Computed values

We ran r²SCAN on RbCdClBr2 [P2_1/m] (-0.75% (001) biaxial strain) and found that its longest distance from Br to its first shell of neighbours is 2.907 Å and its strain normal to the (001) plane is 0.783 %.